DFT results

Be2YN2Br in P-6m2, Se substituting for Br, 1 in 4 | DFT-r2SCAN (remark: doubtful: the average over energy may be far from the value at the Fermi level itself, and can even change the other way) | D(E) averaged from about 0.4 eV below to about 0.4 eV above E_F 0.236 states/eV per atom